DFT results

a Si dangling bond (backed by two Si and one O) with added H near the interface of HfO2 on Si(001), 0.5 Å into the Si from interface 1, the upper (001) face of Si against HfO2
functional: r²SCAN
remark: one site in one model; a lower structure may be missing; the same calculation in HSE06 missed its lab check
E_bind (EF at Si VBM, relative to interstitial H at 7.9 Å depth in Si, positive = bound): 2.34 eV
energy gained on trapping H from an interstitial site 7.9 Å deep in the Si with EF at Si midgap: 2.72 eV
binding energy EB in the n-type limit (EF at the Si CBM, reference: H interstitial 7.9 Å into the Si, positive means bound): 2.72 eV

a Si dangling bond (backed by three Si) with added H near the interface of Al2O3 on Si(001), 0.6 Å into the Si from interface 2, the lower (001) face of Si against Al2O3
functional: r²SCAN
remark: one site in one model; a lower structure may be missing; the same calculation in HSE06 missed its lab check
E_bind (EF at Si VBM, relative to interstitial H at 7.9 Å depth in Si, positive = bound): 2.24 eV
energy gained on trapping H from an interstitial site 7.9 Å deep in the Si with EF at Si midgap: 2.62 eV
binding energy EB in the n-type limit (EF at the Si CBM, reference: H interstitial 7.9 Å into the Si, positive means bound): 2.33 eV